DFT results

According to PBEsol, PtAu4In [P-6m2] has an average volume per atom of 17.4 Å^3/atom. At the r2SCAN level, monoclinic Pb₃SnMg₄Sr₄ [Pm, no. 6] shows a mean distance between the Pb site and its first-shell neighbors of 3.247 Å. In the lab, PdSe2 (distorted pyrite-type orthorhombic, Pbca) at ambient pressure shows a density of 6.77 g/cm³. According to r2SCAN, cubic PdSe₂ (at 5 GPa) has an a of 6.137 Å, a crystal density of 7.596 g/cm^3, a ⟨d_NN⟩ of 2.446 Å, a shortest bond length from Pd to its first coordination sphere of 2.572 Å, a maximum first-shell bond length around palladium of 2.572 Å and a ΔV/V of -4.689 %. At the HSE12s level, tetragonal InHfSc₂ [P4/mmm, no. 123] shows an average volume per atom of 23.1 Å^3/atom. According to HSE06, trigonal V₃TiSi₂C₆ [P3m1, no. 156] has a calculated band-gap energy of 0.00 eV. According to rev-vdW-DF2, tetragonal AlAg₄Ca₅ [P4/mmm, no. 123] (remark: doubtful) has a DOS near E_F (about ±0.2 eV) of 0.698 states/eV per atom. At the PBEsol level, tetragonal Ir₂Ti₂Y [I4/mmm, no. 139] shows a lowest zone-center optical phonon frequency (negative if imaginary) of 99.17 cm⁻¹. At the r2SCAN level, rhombohedral WSc₆O₁₂ [R3̄, no. 148] (+1% uniaxial strain along [1-100]) shows a calculated minimum direct band gap of 3.690 eV.